When CaFeAl4 [Pmma] is calculated with r2SCAN, the atomic volume is 17.8 Å^3/atom.